Simulation summary

LaY4 (R-3m) by PET-OMat-S (machine-learned potential) -> bulk modulus K 34 GPa
PbHg3S2Se2 (Fmm2) by PET-OMat-S (machine-learned potential) -> bulk modulus K 40 GPa